When a neutral phosphorus vacancy defect (site 1 of 2) in AsNbPTa (P1, triclinic) (24-atom cell, μ_i = μ_i(pure element)) is calculated with PET-OMat-S (machine-learned potential), the E_f is 4.22 eV.

When a neutral Sb vacancy in AgIn3Sb2Te2 (P-4m2) (32-atom cell, from the pure elements) is calculated with DFT (r2SCAN), the E_f is 2.63 eV.

We ran hybrid DFT (HSE06) on a neutral Pb vacancy (site 3 of 4) in Pb7S5Se2 (R-3m) (42-atom cell, from the pure elements) (remark: doubtful: it includes the strain energy of another functional's geometry) and found that its E_f is 2.56 eV.

When a neutral platinum vacancy defect (site 1 of 2) in Fe4Ni9Pt3 (Cmmm, orthorhombic) (32-atom cell, μ_i = μ_i(pure element)) is calculated with DFT (r2SCAN), the E_f is 2.27 eV.